DFT results

r2SCAN+rVV10 run on CsGdZnTe2Se (Cmcm) finished: DOS effective mass md* of the conduction band = 0.77 m₀, Nc at room temperature = 1.7e+19 per cm³, separation between the lowest conduction band and the next one of the same spin = 0.04 eV, mh* = 0.55 m₀, m*_DOS,h = 1.5 m₀, effective density of states in the valence band at room temperature = 4.8e+19 per cm³
r2SCAN+U run on Sr2YWO6 (C2/m) finished: DOS effective mass md* of the conduction band = 2.3 m₀, Nc at room temperature = 8.5e+19 per cm³, separation between the lowest conduction band and the next one of the same spin = 0.11 eV, mh* = 5.6 m₀, m*_DOS,h = 7.7 m₀, effective density of states in the valence band at room temperature = 5.4e+20 per cm³